Computed values

## α-germanium selenide (space group Pnma)
HSEsol results
electronic permittivity: 14.2

## ZnTa2O6 (space group P42/mnm)
r²SCAN results
electronic permittivity: 5.10